Computed values

| crystal | symmetry | case | theory | remark | result |
|---|---|---|---|---|---|
| Mg and Ta co-doped wurtzite GaN (33.3% and 16.7% of cation sites, respectively) | - | single-domain, fully relaxed Ga24Mg16Ta8N48 supercell, one special quasi-random structure | DFT-HSE06 | the same calculation in r2SCAN+rVV10 missed its lab check | piezoelectric coefficient d33 12.2 pm/V; piezoelectric coefficient d31 -4.1 pm/V; piezoelectric coefficient d15 -2.4 pm/V; d33,f of a substrate-clamped film along the c axis 8.24 pm/V |
| amorphous InGaZnO4 | - | In atom (bonded to 5 O and 1 H; to 6 O without the defect; 2.19 Å from the defect) at interstitial H (charge -1; as H on metal; nearest metals In at 1.9 Å, In at 2.2 Å, Ga at 2.6 Å, Ga at 2.6 Å and Zn at 2.8 Å) | DFT-r2SCAN | not checked against measurements; a learned potential made the glass; usually not the lowest form at this charge; without the cell's charged background, about 0.2 eV higher per unit of positive charge; with the core hole its sign may differ | initial-state In 1s binding energy relative to the average for indium in the defect-free film 0.16 eV; initial-state ΔBE(In 1s) vs. the same atom without the defect 0.14 eV |
| a-SiO2 (4.1 OH/nm²) | - | C atom (in a molecule with no bond to the surface; bonded to 3 H and N; one of 8 alike) of intact adsorbed Sn(NMe2)4, surface concentration Γ = 0.69 nm⁻² | HSE06 ΔSCF on r²SCAN+rVV10 geometries | not checked against measurements; one small patch, and a learned potential made the glass; the surface is metastable, as it has a lower form; at best metastable, as a reacted form is lower | shift in C 1s binding energy from that of C bonded to 3 H and N in tetrakis(dimethylamido)tin(IV) vapour 0.59 eV |
| 4H-SiC | P63mc | Mo on Si's site, 4H polytype, quasi-cubic (k) Si site, neutral, 2 unpaired electrons, averaged over directions | HSE06 (partly with r²SCAN force constants) + T-matrix and Boltzmann transport | the same calculation in r2SCAN missed its lab check; leaves out scattering by the defect's spin or reorientation; rough, as it's largely extrapolated to long waves; from a small supercell, whose images affect the defect strongly | lattice thermal conductivity at 300 K for a defect concentration of 1 × 10²¹ cm⁻³ 63.1 W/(m·K) |
| bare TiSi2 (001) substrate (C54 phase) | - | surface Si atom (bonded to H, Si and 4 Ti; level with the adsorbate-free surface's top heavy atom) beside reacted H2S (split into SH (on Si and Ti) and H (on Si and Ti)), surface concentration Γ = 0.64 nm⁻² | PBEsol ΔSCF on r²SCAN+rVV10 geometries | its lab check passed, but had no case like this; the thin slab distorts; the surface is metastable, as it has a lower form; other products may be lower | Si 2p3/2 BE (vs. E_F, one-point calibration to experiment) 99.65 eV; Si 2p3/2 CLS relative to the substrate component 0.50 eV |
| SiMe3(NH2) adsorbed on hydroxylated α-Al2O3(0001), with 15.3 bridging OH per nm² | - | molecularly adsorbed at 0.73 per nm² | r²SCAN+rVV10 | not checked against measurements | electronic adsorption energy ΔE_ads, exothermic negative -0.70 eV |
| wurtzite AlN | P63mc | interstitial C, charge +1, spin 1/2, about Cs symmetry, nucleus: N with 4 Al at 1.85 to 1.91 Å, 3.68 Å from the atom with the most spin, mean of 2 alike | DD-PBE0 on HSE06 geometries | - | ¹⁴N isotropic hyperfine coupling constant 4.31 MHz; b(¹⁴N) in A∥ = a + 2b 0.81 MHz; ¹⁴N quadrupole coupling constant e²qQ/h -0.41 MHz; Voronoi atomic spin population ρ 0.014 electrons |
| Al3Nb (niobium trialuminide) | #139 | Nb-site vacancy, Al3Ti-type structure | DFT-r2SCAN | - | relaxation volume V_rel calculated with a supercell of 256 lattice sites -2.7 Å3; separation between the vacancy center and the closest aluminum atom 2.59 Å |